orthorhombic CaMg$_5$Ga$_2$ (1 0 0) in Immm, 10.1 Å thick layer
functional: BLYP
work function Φ: 2.53 eV

YRh2B2C in I4/mmm, (100) surface, 9.4 Å film
functional: PBEsol
work function Φ: 4.34 eV

monoclinic Y$_2$Cu$_2$Ga (1 0 0) in C2/c, 9.1 Å thick layer
functional: r2SCAN
work function Φ: 2.77 eV

tetragonal YCuBC (1 0 0) in P4/nmm, 3.5 Å thick layer
functional: LDA
work function Φ: 3.78 eV

orthorhombic CaY$_2$Au$_2$CuIn$_3$ (1 1 0) in Amm2, 7.1 Å thick layer
functional: HSE06
work function Φ: 3.28 eV

tetragonal AgSn (1 1 0) in I4/m, 22.5 Å thick layer
functional: LDA
work function Φ: 4.39 eV

Ba2YMoO6 in Fm-3m, (110) surface, 8.8 Å film
functional: BEEF-vdW
work function Φ: 3.35 eV

Mg2PdBi in P4/mmm, (110) surface, 7.0 Å film
functional: r2SCAN+SOC
remark: doubtful
work function Φ: 3.88 eV

BaScSi in P4/nmm, (100) surface, 7.2 Å film
functional: r2SCAN
work function Φ: 2.74 eV

Zr2In in P63/mmc, (11-20) surface, 10.0 Å film
functional: optB88-vdW
work function Φ: 4.40 eV

Sc2CoSi2 in C2/m, (010) surface, 5.9 Å film
functional: LDA
work function Φ: 3.82 eV

monoclinic ordered Sc$_{0.5}$Ga$_{0.5}$N (0 1 0) in C2/m, 4.6 Å thick layer
functional: r2SCAN
remark: doubtful: the cell's symmetry or starting geometry may have kept it from a lower structure
work function Φ: 3.90 eV